Simulation summary

crystal, space group, system, functional, remark, "near-Fermi-level density of states (DOS, window half-width ≈ 0.4 eV) [states/eV per atom]"
ZnWNb14, "P4/mmm, no. 123", "neutral antisite tungsten on the niobium sublattice (WNb) (site 1 of 5), cell size N_atoms = 32", HSE06 hybrid DFT, -, 0.852
InY3La12, "P4/mmm, no. 123", "neutral lanthanum vacancy (VLa) (site 4 of 5), cell size N_atoms = 32", r2SCAN meta-GGA, -, 1.387
TaTi2Ge6, "C222, no. 21", -, HSE06 hybrid DFT, -, 0.263
InHf2C, "R3m, no. 160", "titanium atom occupying a hafnium lattice site (TiHf) (site 1 of 2), 1-in-14 replacement", r2SCAN meta-GGA, -, 0.279
Ge, -, "substitutional sulfur dopant (SGe), 1-in-54 replacement", DFT (PBEsol), -, 0.114
Zr3TiC2Sn2, P3m1, -, r2SCAN meta-GGA, -, 0.404
GaAuNi2, "P4/mmm, no. 123", -, BEEF-vdW, "doubtful: the average over energy may be far from the value at the Fermi level itself, and can even change the other way", 0.656
AlGaZn2Ca, "I-4m2, no. 119", "indium atom occupying a zinc lattice site (InZn), 1-in-10 replacement", BEEF-vdW, -, 0.329